near-interfacial O vacancy in the Al₂O₃/InP(001) heterostructure (In-terminated substrate), 3.3 Å into the amorphous Al2O3 from interface 2, the lower cation-terminated (001) face of InP against Al2O3, at a site bonded to 3 Al by HSE06 (remark: one site in one model) → net magnetic moment (spin only) in charge state +2 0.00 Bohr magnetons, closest Al–Al distance across the vacancy at charge +2 3.93 angstrom
titanium nitride (TiN) (space group Fm3̄m, No. 225), atomic N_ads on the (100) face, unreconstructed, with the step along [010], on the vicinal (501) surface with terraces 10.5 Å wide, one N per 8.4 Å of step, with N in the terrace's middle, bonded to 1 N of the terrace and 1 Ti of the terrace by PBEsol (remark: converged only to about 0.04 eV) → work-function shift Δφ with respect to the clean surface 0.48 eV
amorphous ternary oxide containing indium and zinc in a mole ratio of 1 to 5, Zn atom (bonded to 4 O; 3.95 Å from the defect) at an O vacancy holding one H (charge +1; as H on metal; the missing O was bonded to 1 In and 3 Zn; nearest metals In at 2.0 Å, Zn at 2.1 Å, Zn at 2.3 Å, Zn at 3.1 Å and Zn at 3.2 Å) by LAK on r2SCAN geometries (remark: such values missed their lab check; a learned potential made the glass) → ⁶⁷Zn quadrupolar coupling constant C_Q 21.4 MHz
OH-terminated α-cristobalite SiO₂(101) bearing 4.9 single Si–OH groups per square nanometer, Sb atom (in C2H6OSSb; bonded to O and S, and to O of the surface) of the adsorbed product of the step O-Sb(OEt)2* + H2S → O-Sb(OEt)(SH)* + EtOH (earlier: Sb(OEt)3 binds at O-H and loses OEt as EtOH), coverage 0.61 per nm² by r2SCAN ΔSCF on r2SCAN+rVV10 geometries (remark: not checked against measurements; the product may have lower forms; less sure, as electrons probably drifted into a level that the hole pulls down) → core-level Sb 3d5/2 binding-energy shift (relative to Sb bonded to 3 O in gaseous Sb(OEt)3) 0.32 eV, final-state (screening) part of the Sb 3d5/2 shift (relative to Sb bonded to 3 O in gaseous Sb(OEt)3) -0.72 eV
Co-for-Sc substitution at the coincidence-site-lattice interface of Al₃Sc(111) with O-terminated α-quartz SiO₂(0001), one solute atom per 0.87 nm², matched at 3:4 surface cells, rotated by 30°, SiO2 strained by 1.7% and 1.7% by PBEsol (remark: not checked against measurements; an idealized interface, with no sites tried inside the SiO2; the partner has distorted; a lower structure may exist; the solute relaxes over 1 Å off that site) → E_seg,min (from a substitutional site in bulk Al₃Sc, negative if bound) -1.27 eV
cubic diamond (carbon), Bi at a substitutional site, charge +1 by HSE06 (partly with r2SCAN force constants) + T-matrix (remark: not checked against measurements; from a small supercell, whose images affect the defect strongly) → lowest phonon resonance frequency (sharp or broad resonance) in the scattering phase shifts 5.1 THz
zinc-blende ZnSe, Se monovacancy, in its lowest form at each charge by HSE06 (remark: not checked against measurements) → (+2/0) transition level above the valence band 1.58 eV, pressure coefficient of the (+2/0) transition level relative to the valence band maximum -150 meV/GPa, pressure coefficient of EC − ε(+2/0) 222 meV/GPa
amorphous In-Ga-Zn oxide (In:Ga:Zn = 1:3:6), Ga atom (bonded to 4 O; 2.81 Å from the defect) at an O vacancy holding one H (charge -1; as H on metal; the missing O was bonded to 1 Ga and 3 Zn; nearest metals Zn at 1.5 Å, Ga at 1.7 Å, Zn at 2.0 Å, Zn at 2.3 Å and Ga at 3.5 Å) by r2SCAN (remark: such values missed their lab check; a learned potential made the glass; metals trap two of the electrons, and in HSE06 such forms are almost never as stable as charge +1) → C_Q (e²qQ/h) of ⁷¹Ga 13.2 MHz, asymmetry parameter of the nuclear quadrupole interaction 0.61
V_Al near the SiO₂/Al₀.₂₅Ga₀.₇₅N interface on the polar faces of Al₀.₂₅Ga₀.₇₅N, 0.6 Å into the Al0.25Ga0.75N from interface 1, the metal face, (0001), of Al0.25Ga0.75N against SiO2, at a site bonded to 3 N + 1 O by HISS (remark: one site in one model; includes a wider rearrangement of the stack; the same calculation in HSE06 missed its lab check) → thermodynamic charge-state transition energy (+2/-1) from the valence band top of Al₀.₂₅Ga₀.₇₅N 1.99 eV
CaMgSi₂O₆ glass, reaction Ca-O + NH3 → Ca-NH2 + H-O of one molecule with one Ca-O bond, at one 2.44 Å bond picked as typical, with the attacked Ca bonded to 5 O, and the leaving O to 1 Si, 1 Mg and 2 Ca at angles of 90°, 95° and 123° to the bond by r2SCAN+rVV10 (remark: this method missed its lab check on reaction energies; a learned potential made the glass; other bonds change too; the search is unsure in glasses with a metal) → reaction energy relative to the gas-phase molecule and the pristine glass (negative = exothermic) 1.54 eV
(001)Si/Si₂N₂O structure, Si atom (bonded to 1 H at 1.47 Å, 1 O at 1.66 Å and 2 N at 1.70 to 1.71 Å; 2.1 Å from the defect's centre; 3.5 Å into the amorphous Si2N2O from the interface) at an N vacancy (charge 0; spin moment 1 μB; 2.7 Å into the amorphous Si2N2O from the interface) in a stack by HSE06 ΔSCF (remark: atoms' shifts narrowly missed their lab check; one small model of the interface; the mean of any spin-split line; atoms move off their sites; the frozen core made Si's shifts 12% too large in test molecules; includes this model's interface dipole) → BE(Si 2p) − mean BE(Si 2p inside defect-free Si) 2.44 eV
amorphous In-Ga-Zn oxide (In:Ga:Zn = 10:1:1), In atom (bonded to 5 O; to 6 O without the defect; 3.95 Å from the defect) at interstitial H (charge +1; as a hydroxyl; nearest metals Ga at 2.4 Å, In at 2.6 Å, In at 2.8 Å, In at 2.9 Å and Zn at 3.2 Å) by r2SCAN (remark: such values missed their lab check, which had only other elements; a learned potential made the glass; includes a lasting rearrangement of the glass) → ¹¹⁵In quadrupolar coupling constant C_Q 156 MHz, asymmetry parameter of the nuclear quadrupole interaction 0.82
amorphous InGaZnO4 with 6.9 OH per nm², C atom (in C3H7AlO; bonded to H, O and 2 C) of the adsorbed product of the step O-H* + O-AlMe(OiPr)* → (O)2Al(OiPr)* + CH4 (earlier: AlMe2(OiPr) monomer binds at O-H and loses Me as CH4), coverage 0.86 per nm² by r2SCAN ΔSCF on r2SCAN+rVV10 geometries (remark: not checked against measurements; one small patch, and a learned potential made the glass; the surface is metastable, as it has a lower form; the product may have lower forms) → ΔBE(C 1s) vs. C bonded to H, O and 2 C in AlMe2(OiPr)(g) -0.47 eV, initial-state part of the C 1s shift (relative to C bonded to H, O and 2 C in gaseous AlMe2(OiPr)) 0.49 eV, screening (final-state) part of the C 1s binding-energy shift vs. C bonded to H, O and 2 C in gas-phase dimethylaluminum isopropoxide -0.96 eV
Al-doped orthorhombic Pbcn Hf₀.₇₅Zr₀.₂₅O₂ with 6.25% of cation sites doped and charge-compensating O vacancies on 1.56% of O sites, stress-free, one quasi-random Hf23Zr7Al2O63 cell by r2SCAN+rVV10 → mean Al charge state from Bader partitioning, positive for electron loss 2.60 e, mean Hf charge state from Bader partitioning, positive for electron loss 2.73 e, mean Zr charge state from Bader partitioning, positive for electron loss 2.69 e, mean O charge state from Bader partitioning, positive for electron loss -1.38 e
c-indium oxide, Cr replacing In, C2-symmetric In site, neutral, 3 unpaired electrons, 1e20 defects/cm³ by HSE06 (partly with r2SCAN force constants) + T-matrix and Boltzmann transport (remark: the same calculation in r2SCAN missed its lab check; leaves out scattering by the defect's spin or reorientation) → κ_lat(200 K) 20.6 W/(m·K), κ_lat(400 K) 8.98 W/(m·K), κ_lat(600 K) 6.06 W/(m·K)
reaction SiH3Cl* → SiH3* + Cl* on Si-terminated CoSi2(111) precovered with 2.7 Me-amd per nm², 1.49 nm² cell, Me-amd: N,N'-dimethylacetamidinate by rev-vdW-DF2 (remark: this method missed its lab check on clean surfaces' barriers; the layer has a lower arrangement that the search missed; the saddle is mainly another motion than the bond's breaking; the clean surface's cell may differ in width; it binds differently on the clean surface) → TS energy shift, covered minus clean surface, gas-referenced -0.23 eV
hydroxylated α-Al2O3(0001), with 15.3 bridging OH per nm², Al atom (bonded to 3 O and Al of the surface) of the adsorbed product of the step O-H* + (O)2AlEt* → (O)3Al* + C2H6 (earlier: AlEt3 monomer binds at O-H and loses Et as C2H6, then the grafted group loses Et as C2H6 to another O-H), coverage 0.73 per nm² by HSE06 ΔSCF on r2SCAN+rVV10 geometries (remark: its lab check passed, but had no case like this; the product may have lower forms) → EB(Al 2p3/2) − EB(substrate Al 2p3/2) -0.05 eV
a-InGaZnO (In:Ga:Zn = 2:1:3), Zn atom (bonded to 5 O at 1.96 to 2.19 Å), defect-free, quenched sample 5 by r2SCAN with semicore states (remark: such values missed their lab check; a learned potential made the glass) → ⁶⁷Zn quadrupolar coupling constant C_Q 7.4 MHz
gas-phase formation of SnHCl and Al(CH₃)₂Cl from SnCl₂ and AlH(CH₃)₂ via ligand exchange by ωB97X-D3(BJ) → ΔrS(298 K, 1 bar) 0.9 J/(mol K), zero-point vibrational energy contribution to the heat of reaction -0.5 kJ mol⁻¹
a-InGaZnO (In:Ga:Zn = 2:1:1), O atom (of a hydroxyl; neighbours Ga at 1.94 Å (which has 4 O), Zn at 2.19 Å (5 O), Zn at 2.31 Å (4 O); H at 0.973 Å; 0.97 Å from the defect) at interstitial H (charge +1; as a hydroxyl; nearest metals Zn at 2.4 Å, Ga at 2.5 Å, In at 2.7 Å, Zn at 2.8 Å and Ga at 3.1 Å), 1 eV broadening, energy scale calibrated to ZnO's measured peak by LAK with a full core hole on r2SCAN geometries (remark: such values missed their lab check; a learned potential made the glass) → leading-edge position of the O K-edge XAS at σ_abs = 0.25 Mb 534.03 eV, O K-edge absorption centroid position in the 528–548 eV window 539.04 eV, photon energy at the only peak of the oxygen K-edge X-ray absorption spectrum 536.3 eV
clean W(110), surface W atom (bonded to 10 W, and to W of the adsorbate; level with the adsorbate-free surface's top heavy atom; one of 2 alike) beside the adsorbed product of the step WF4* → WF3* + F* (earlier: WF6 dissociates at its bond to F, then the fragment gives F to the face), coverage 0.88 per nm² by r2SCAN ΔSCF on r2SCAN+rVV10 geometries (remark: its lab check passed, but had no case like this; the product may have lower forms) → W 4f7/2 binding energy (referenced to the Fermi level, calibrated to one measured line) 30.98 eV, EB(W 4f7/2) − EB(substrate W 4f7/2) -0.41 eV, W 4f7/2 initial-state shift vs. the substrate line -0.39 eV, final-state term of ΔEB(W 4f7/2) relative to the substrate peak -0.02 eV
a single Ni adatom on Au(111) under 3% of biaxial tension by r2SCAN+rVV10 (remark: functionals disagree on its spin) → adatom–surface-atom exchange energy -0.411 eV
S/GaN(101̄0) (single adatom, bare surface) by transition-state theory on PBEsol with r2SCAN+rVV10's prefactor (remark: the same calculation in r2SCAN+rVV10 missed its lab check on barriers; assumes that the spin changes freely along the path) → adatom hop rate per path along the easy diffusion direction at 25 °C 2e-16 s⁻¹, adatom hop rate per path along the easy diffusion direction at 100 °C 1.3e-10 s⁻¹, adatom hop rate per path along the easy diffusion direction at 250 °C 0.00056 s⁻¹, adatom hop rate per path along the easy diffusion direction at 400 °C 2.7 s⁻¹
zinc-blende boron nitride, Cr replacing B, charge -1, spin 2, about Cs symmetry, nucleus: Cr with 4 N at 1.84 to 1.87 Å, part of the defect and with the most spin by DD-PBE0 on HSE06 geometries (remark: not checked against measurements) → ⁵³Cr quadrupole coupling constant -54.8 MHz
a-InGaZnO (In:Ga:Zn = 4:1:1), O atom (of a hydroxyl; neighbours Ga at 2.21 Å (which has 5 O), In at 2.22 Å (5 O), In at 2.32 Å (5 O); H at 0.979 Å; 0.98 Å from the defect) at an O vacancy holding two H (charge +2; as one H on metal and a hydroxyl; the missing O was bonded to 3 In; nearest metals In at 2.1 Å, In at 2.1 Å, In at 2.2 Å, In at 3.0 Å and In at 3.5 Å) by r2SCAN (remark: such values missed their lab check; a learned potential made the glass; the structure isn't a minimum in HSE06) → ¹⁷O quadrupolar coupling constant C_Q -5.33 MHz, asymmetry parameter of the nuclear quadrupole interaction 0.60
monoclinic HfO2 (space group P21/c), Sr on Hf's site next to Zr on Hf's site, charge -1, spin 1/2, about C1 symmetry, nucleus: O with 2 Hf at 2.03 to 2.10 Å, 1 O at 2.09 Å and 1 Sr at 2.37 Å, with the most spin by HSE06 → ¹⁷O hyperfine coupling (Axx + Ayy + Azz)/3 -53.4 MHz, anisotropic part b of the ¹⁷O hyperfine interaction (A∥ = a_iso + 2b) -91.9 MHz, ¹⁷O nuclear quadrupole coupling e²Qq/h -9.31 MHz, nuclear quadrupole coupling asymmetry η 0.29, atomic spin population (Voronoi partitioning) 0.565 electrons, s contribution to the site's PAW-sphere spin magnetisation 0.010 electrons
additional S atom in a-Ti₃₅Al₁₅N₅₀, in one cell, at the highest saddle of the easiest endless path, with nearby atoms N 1.69, Ti 2.28, Ti 2.31, Ti 2.40 Å away, without zero-point energy by r2SCAN (remark: not checked against measurements; an unconverged hop may be higher; for H in metallic glasses such barriers are mostly above the measured ones; a learned potential made the glass) → energy barrier to permeation per permeating atom measured from gas-phase S₂ (S = 1) 2.82 eV
Ag at the coincidence interface of Mo(110) with Ru(0001), one solute atom per 1.05 nm², matched at 15:16 surface cells, rotated by 24.7°, Ru strained by 3% and 0.9% by r2SCAN (remark: this method missed its lab check; an idealized interface, with no sites tried inside the Ru) → Rice-Wang change in work of separation per solute atom, solute on the Mo fracture surface (negative if embrittling) -1.23 eV, areal change in interface separation energy caused by the solute, solute left on the Mo surface -0.19 J/m2
elementary step SiH₃Cl(ads) → SiH₃(ads) + Cl(ads) on CH₂CHCH₂-precovered (2.9 nm⁻²) δ-Ni₂Si(100) with Ni termination, indexed in the b < a < c setting, 1.05 nm² cell by RPBE//rev-vdW-DF2 (remark: the barrier may be too high, as the path starts above the reactants' lowest state; the layer rearranges into a higher form than its reference, and a lower one may exist; the barrier may be too low, as DFT didn't follow the whole path) → energy of the activated complex relative to the reactant in the gas phase 1.04 eV, TS energy shift, covered minus clean surface, gas-referenced 1.45 eV
near-interface Si vacancy, SiO₂ on the polar faces of 4H SiC, model no. 4, 1.3 Å into the 4H-SiC from interface 2, the C face, (000-1), of 4H-SiC against SiO2, at a site bonded to 4 C by r2SCAN (remark: one site in one model; the defect moves or rebonds away from this site; includes a wider rearrangement of the stack; its rebonding leaves an atom further out short of a bond; not converged with the cell's size; the same calculation in HSE06 missed its lab check) → spacing of the (q/q−1) and (q+1/q) charge transition levels, U_eff = ε(q/q−1) − ε(q+1/q), at q = +1 1.43 eV, spacing of the (q/q−1) and (q+1/q) charge transition levels, U_eff = ε(q/q−1) − ε(q+1/q), at q = 0 -0.33 eV
Mg_6/MgO(100) (clean surface), unreacted with the surface by PBEsol (remark: the same calculation in r2SCAN+rVV10 missed its lab check; a larger cell may hold a lower, longer shape) → total energy difference, heaped or upright configuration minus flat-lying configuration 0.09 eV
Ge(111), with one F on each top Ge atom, etch step (*Ge)2GeF2 + Cl(g) → (*Ge)GeClF2 + *Ge• (Cl• breaking the Ge-Ge back bond; once the site has reacted with 1 F2), 1.25 nm² cell by RPBE//r2SCAN+rVV10 (remark: not checked against measurements; an adsorbed atom starts beneath the surface; the path was followed in a higher electronic state; without the halogen atom's spin-orbit coupling) → reaction energy referenced to the separated reactants -1.76 eV